Formula & Symmetry & Case & Method & Result & observed \\
\hline
IrSb2 & P21/c, no. 14 & - & r2SCAN & ρ_calc 10.78 g cm⁻³; formation energy with respect to competing phases -76 meV/atom; atomization energy per atom 4.51 eV atom⁻¹ & density 10.98 g/cm³ (300 K) \\
YAu2 & I4/mmm & (110) surface & r2SCAN & electron work function 3.76 eV & - \\
FeCo3Ni3(21-30) surface & P63/m, no. 176 & - & r2SCAN & E_surf 2.42 J m-2 & - \\
BaSrDyBiO6 & F-43m & - & r2SCAN & ρ_calc 7.35 g cm⁻³; formation energy with respect to competing phases 53 meV/atom & - \\